## Mg4CuAg (P4/mmm)
HSE06 hybrid DFT results
mean density of states in a window of roughly ±0.2 eV centred on E_F: 0.232 states/eV per atom

## In3GaSe2S2 (R3m), +2% biaxial (0001) strain at constant perpendicular cell length
rVV10 results
remark: without LO-TO splitting
highest phonon wavenumber at q = 0 (without LO–TO splitting): 256 1/cm

## AgSnGaF6 (P312), on the lattice of NaSnGaF6
optB88-vdW results
calculated smallest direct gap: 2.783 eV

## YCu3P (I4mm)
HSE06 hybrid DFT results
volume per atom: 15.6 Å3/atom

## MnSiAl (P4_2/mmc)
DFT (PBEsol) results
total magnetic moment per atom: 0.32 μ_B/atom

## Fr2Cs3RbH6 (Cm)
r2SCAN meta-GGA results
remark: doubtful
average electron effective mass: 0.45 mₑ

## Al3B2P3N2 (R3m)
rMS-RPBEl results
remark: doubtful: it includes the strain energy of another functional's geometry
ΔE_f: -0.15 eV per atom

## Cs4TeSeS4 (Cm)
optB88-vdW results
volume per atom: 36.1 Å3/atom

## diboron triselenide (B2Se3) (Cmc2_1)
DFT (PBEsol) results
ΔE_f: -0.07 eV per atom

## MgCd2SeTe2 (Cm), 2 GPa
evGW0@PBEsol results
calculated band gap: 2.06 eV

## BaAuZn2 (R3m)
r²SCAN+SOC results
ΔE_f: -0.45 eV per atom

## TiIn3 (I4/mmm)
revTPSS results
volume per atom: 20.4 Å3/atom

## Y2NBr3 (C2/m)
DFT (PBEsol) results
bulk modulus B_0: 18 GPa

## MgCdHgTe3 (Cm)
r2SCAN meta-GGA results
ΔE_f: -0.60 eV per atom

## Au2CuSbSe4 (I-42m)
BEEF-vdW results
mean density of states in a window of roughly ±0.4 eV centred on E_F: 0.565 states/eV per atom

## Pb2HgSn3Se6 (C2/m)
PET-MAD-S 1.6 (machine-learned potential) results
volume per atom: 28.5 Å3/atom